Calculations on Al3N2As in P3m1, #156 with DFT (LDA) yield an E_form of -1.0 eV atom⁻¹.

With optB88-vdW, we obtain for NaLiTa2O6 in R32, #155 (remark: doubtful: it includes the strain energy of another functional's geometry) an E_form of -3.0 eV atom⁻¹.

Calculations on Cd3HgO4 in C2/m, #12 with DFT-r2SCAN (remark: doubtful: it includes the strain energy of another functional's geometry) yield an E_form of -1.0 eV atom⁻¹.

With DFT-r2SCAN, we obtain for europium(II) sulfide in Fm-3m, #225 (remark: doubtful: it includes the strain energy of another functional's geometry) an E_form of -2.5 eV atom⁻¹. Experiment gives it a formation enthalpy of -443.5 kJ/mol, or -2.298 eV/atom (rock-salt, 298 K).

Calculations on FePtNi6 in P4/mmm, #123 with WC (remark: doubtful: it includes the strain energy of another functional's geometry) yield an E_form of -0.1 eV atom⁻¹.

With revPBE+D3(BJ), we obtain for Zn3SSeTe in P3m1, #156 (remark: doubtful: it includes the strain energy of another functional's geometry) an E_form of -0.5 eV atom⁻¹.

With revPBE, we obtain for beta-tin(IV) nitride an E_form of 0.4 eV atom⁻¹.

With MACE-MPA-0 (machine-learned potential), we obtain for NbTi2O6 in P-3m1, #164 an E_form of -2.8 eV atom⁻¹.

With DFT-r2SCAN, we obtain for Ru2GeSi in P2_1, #4 an E_form of -0.4 eV atom⁻¹.

Calculations on Li4GdCu5Cd2 in P4/mbm with PBE+U yield an E_form of -0.1 eV atom⁻¹.

Calculations on TiNiGe2Si2 in C2, #5 with DFT-PBE (remark: doubtful: it includes the strain energy of another functional's geometry) yield an E_form of -0.1 eV atom⁻¹.

Calculations on Ho2SmMn2Si7 in Amm2, #38 with DFT-PBE yield an E_form of -0.5 eV atom⁻¹.

With PET-OMAD-S (machine-learned potential), we obtain for CdZn5S3Te3 in P3m1, #156 an E_form of -0.5 eV atom⁻¹.

Calculations on Ga3PSb2 in P3m1, #156 with AM05 (remark: doubtful: it includes the strain energy of another functional's geometry) yield an E_form of -0.2 eV atom⁻¹.

Calculations on Sr2SnRuO6 in C2/m, #12 with DFT-PBE (remark: doubtful: it includes the strain energy of another functional's geometry) yield an E_form of -2.0 eV atom⁻¹.

Calculations on barium sulfate in F-43m, #216 with DFT-r2SCAN (remark: doubtful: it includes the strain energy of another functional's geometry) yield an E_form of -2.3 eV atom⁻¹. Experiment gives BaSO4 (barite, Pnma) a formation enthalpy of -1473 kJ/mol (298 K).